Computed values

Mn4AuZn3 in P4/mmm, +1% uniaxial strain along [100], other dimensions held; PBE; net spin moment: 1.75 μB per atom
PbSb2O6-type NiSb2O6; HSE03; net spin moment: 0.22 μB per atom
Ca2RuNbO6 in P4/mmm, at 1.5 GPa; PBEsol; net spin moment: 0.02 μB per atom
SrBaDySbO6 in F-43m, no. 216; PBE; net spin moment: 0.50 μB per atom
CuAlCr4S8 in F-43m, +1% biaxial strain in the (111) plane; PBE; net spin moment: 0.86 μB per atom
MnPtNi6 in P4/mmm, no. 123; PBE; net spin moment: 0.85 μB per atom
MgCr2S4 in Fd-3m, no. 227; LDA; net spin moment: 0.86 μB per atom
B2 NiMn in Pm-3m, no. 221, -4.5% uniaxial strain along [111], other dimensions held; LDA; net spin moment: 2.13 μB per atom
ScFeO3 in R-3, no. 148; PBE; net spin moment: 0.00 μB per atom
BaMnIrAs2 in I-4m2, no. 119; PBE; net spin moment: 0.50 μB per atom
Co2Ni2Cu in R3m, no. 160, +0.75% biaxial strain in the (0001) plane; LDA; net spin moment: 0.86 μB per atom
Ag2MnSnS4 in I-42m, no. 121, +1% biaxial strain in the (001) plane; revPBE; net spin moment: 0.62 μB per atom
Li2MnV3O8 in R-3m, no. 166, at 2 GPa; AM05+U; net spin moment: 0.57 μB per atom
CaMnBi2 in P4/nmm, no. 129, +4.5% shear strain between [110] and [001]; PBE (remark: not the ground state); net spin moment: 0.92 μB per atom
DyGaO3 in R3c, no. 161; PBE; net spin moment: 1.00 μB per atom
CoRuCu in P3m1; PBEsol (remark: doubtful); net spin moment: 0.45 μB per atom
VOCl, sheet, -1.2% biaxial strain in its plane; LDA; net spin moment: 0.67 μB per atom
TaCrN2 in P4/mmm, +1.5% biaxial strain in the (001) plane; optB86b-vdW; net spin moment: 0.60 μB per atom
LiV2O4 in P21/m, -3% uniaxial strain along [001]; PBE+rVV10L; net spin moment: 0.43 μB per atom
FeCoB2 in Pmn2_1, no. 31; PBE; net spin moment: 0.28 μB per atom
NbMn2Al in Fm-3m, no. 225, on the lattice of NbRu2Al; PBE; net spin moment: 0.50 μB per atom
TaNbMo2Co8 in P3m1, no. 156, +2% uniaxial strain along [1-100]; RPBE (remark: doubtful); net spin moment: 0.33 μB per atom
Cu2MnGaTe4 in I-4, no. 82, +1.6% biaxial strain in the (001) plane; PBEsol; net spin moment: 0.50 μB per atom
Y6V6P17 in Fmm2; PBE; net spin moment: 0.00 μB per atom